Calculated properties

* Sn4Ge10SiC in P1: DFT (PBEsol) mixing enthalpy with respect to Cm Sn2Ge5Si and Cm Sn2Ge5C 9.427 meV atom⁻¹